DFT results

Mo diffusion along the bcc W Σ3[11̄0](112) STGB by r²SCAN (remark: this method missed its lab check) → migration barrier of the pair of substitutional Mo and a vacancy on W sites (along [1-10]) 1.76 eV, migration barrier of the pair of substitutional Mo and a vacancy on W sites (along [11-1]) 1.58 eV